Calculated properties

We ran r2SCAN+rVV10 on the etch step H(g) → H (on its neighbour C), with the surface's C-C parted (the first reaction of H• near the C-C back bond of (*C)2(*CF)CF) on diamond(100)-(2×1):F, one F on each dimer atom (cell area 1.01 nm²) and found that its net Bader charge on the reacting C atom at the saddle point is -0.06 e and its net Bader charge on the reacting H atom at the saddle point is 0.12 e.
When Cu(acac) + SiH2Cl2 → Cu(SiH2Cl)(acac)Cl (oxidative addition, gas phase) (acac: acetylacetonate) is calculated with PW6B95-D3(BJ) on a saddle from the learned potential OrbMol-v2 (remark: not checked against measurements; DFT didn't confirm this saddle), the relative electronic energy of the TS, triplet path, referenced to infinitely separated reactants is 139.8 kJ/mol.